| compound | space group | functional | K0 [GPa] |
|---|---|---|---|
| La₄Ge₃S₁₂ | No. 161 | DFT (r2SCAN) | 52 |
| Mg15Ag | P-6m2 | DFT (r2SCAN) | 42 |